Calculated properties

Compound	Space group	Method	Mass density [g/cm^3]	Decomposition energy (negative if stable) [meV/atom]
orthorhombic K2MgCrF6	Pmc21	r²SCAN+U	3.28	30